Calculated properties

compound	space group	functional	average vibrational frequency of the barium atoms [cm^-1]	average vibrational frequency of the rhodium atoms [cm^-1]	average vibrational frequency of the boron atoms [cm^-1]	average vibrational frequency of the oxygen atoms [cm^-1]
Ba7Rh(BO3)6	R-3	DFT (r2SCAN)	100	248	869	449